Calculated properties

We ran binary-encounter-Bethe (BEB) theory on Hartree-Fock orbitals with an ωB97M-V threshold on gaseous GeH2(OH)2 (name: dihydroxygermane) (remark: this method missed its lab check) and found that its peak total electron-impact ionization cross section is 7.09 Å².
When [Ge(H$_{2}$PO$_{4}$)(H$_{2}$O)$_{2}$]+ (solvent: water) (trigonal pyramidal, singlet, ligand bound by 1 phosphoryl O, protonated at phosphoryl O ×2; ligand, in any protonation state: phosphate) is calculated with B3LYP-D4/C-PCM with 12 explicit outer waters, the mean bond length from Ge to the ligand's phosphoryl O is 1.936 Å, the mean bond length from Ge to water is 2.017 Å, the number of hydrogen bonds donated to the outer waters is 5 and the number of hydrogen bonds accepted from the outer waters is 4.
We ran HSE06 (partly with r2SCAN force constants) + T-matrix and Boltzmann transport on substitutional Co on the B site in c-BN (neutral charge state, spin moment 2 μ$_{B}$, defect density 1×10²⁰ cm⁻³) (remark: the same calculation in r2SCAN missed its lab check; leaves out scattering by the defect's spin or reorientation; rough, as its electronic state depends on the k-points; the force constants are rough) and found that its reduction of the lattice thermal conductivity at 300 K is 70 % and its added thermal resistivity at 300 K is 2.5 m K/kW.
When substitutional Pb on the Al site in α-Al$_{2}$O$_{3}$ (No. 167) (charge 0, spin 1/2, about C3 symmetry, nucleus: Al with 6 O at 1.88 to 1.96 Å, 2.96 Å from the atom with the most spin) is calculated with HSE06, the quadrupole coupling eQVzz/h of ²⁷Al is 2.07 MHz, the field-gradient asymmetry η is 0.00 and the net spin on the atom (in its Voronoi cell) is -0.001 electrons.
We ran r²SCAN on an O atom (bonded to 1 In and 3 Zn; 3.06 Å from the defect) at interstitial H (charge -1; as H on metal; nearest metals Zn at 1.7 Å, Zn at 1.8 Å, Zn at 2.8 Å, Zn at 3.0 Å and In at 3.0 Å) in amorphous 1:1:2 indium-gallium-zinc oxide (remark: not checked against measurements; a learned potential made the glass; usually not the lowest form at this charge; without the cell's charged background, about 0.2 eV higher per unit of positive charge; with the core hole its sign may differ) and found that its initial-state O 1s binding-energy shift (relative to its element's mean in the defect-free film) is -0.35 eV and its initial-state O 1s binding-energy shift (relative to the same atom without the defect) is -0.23 eV.
We ran binary-encounter-Bethe (BEB) theory on G0W0 levels//ωB97X-D3(BJ) on gaseous Rh(hfac)(CO)2 (name: dicarbonyl(hexafluoroacetylacetonato)rhodium) (remark: not checked against measurements) and found that its total electron-impact ionization cross section at 70 eV is 28.3 Å², its total electron-impact ionization cross section at 100 eV is 29.5 Å², its total electron-impact ionization cross section at 200 eV is 26.0 Å², its total electron-impact ionization cross section at 500 eV is 16.7 Å² and its total electron-impact ionization cross section at 1000 eV is 10.5 Å².
We ran PBEsol on r2SCAN geometries on substitutional Os on the Co site in CoSi$_{2}$ (No. 225) (rich limits from the elemental reference phases or the onset of spontaneous vacancy formation, neglecting secondary compound phases) (remark: not checked against measurements) and found that its solution energy (Co-rich, Os from bulk Os) is 1.57 eV and its solution energy (Si-rich, Os from bulk Os) is -0.17 eV.
We ran rev-vdW-DF2 on an ordered monolayer of the amine C10H6F17N (R-NH2 → RNH2*, R = 1H,1H,2H,2H-perfluorodecyl) on bare Rh(111) (2.3 molecules per nm², 1 per cell) (remark: this kind of calculation missed its lab check) and found that its monolayer thickness (from the uncoated surface's top atom to the molecules', not counting H) is 10.1 Å.
We ran r2SCAN+rVV10 on rev-vdW-DF2 geometries on an ordered monolayer of the amine C10H6F17N (R-NH2 → RNH2*, R = 1H,1H,2H,2H-perfluorodecyl) on pristine Co(0001) (1-molecule cell, 3.17 molecules/nm²) (remark: not checked against measurements) and found that its reaction energy per molecule (from the uncoated surface and the gas, negative if favourable) is -1.90 eV and its work function of the uncoated surface is 5.11 eV.
We ran LC-ωPBE on a •As≡Ga3 center near the interface of HfO$_{2}$ on GaAs(110) (1.2 Å into the GaAs from interface 2, the lower (110) face of GaAs against HfO2, total charge 0, reaction: As• + H2O → As-OH + H) (remark: one path at one site in one model; the released atom ends up bonded, not free; an end point may not be fully relaxed; the end is hardly a minimum; not checked against measurements) and found that its energy of the final state relative to the neutral dangling bond alone and H2O in the gas is 1.90 eV.
We ran HSE06 on the Al–Be complex (Al$_\text{Ga}$–Be$_\text{Ga}$) in beta-Ga$_{2}$O$_{3}$ (No. 12) (charge +1, spin 1, on the Ga site with 4 O at a mean 1.84 Å and the Ga site with 6 O at a mean 2.00 Å, about C1 symmetry, nucleus: Ga with 6 O at 1.91 to 2.18 Å, 2.18 Å from the atom with the most spin) and found that its quadrupole coupling eQVzz/h of ⁶⁹Ga is 27.6 MHz, its field-gradient asymmetry η is 0.21, its net spin on the atom (in its Voronoi cell) is -0.006 electrons, its net s spin on the atom (in its PAW sphere) is -0.002 electrons and its net p spin on the atom (in its PAW sphere) is -0.004 electrons.
When the gas-phase dissociative electron attachment e⁻ + BMe2(NiPr2) → BMe2⁻ + NiPr2 is calculated with ωB97M-V//ωB97X-D3(BJ) (remark: not checked against measurements), the thermochemical threshold energy at 0 K is 5.10 eV.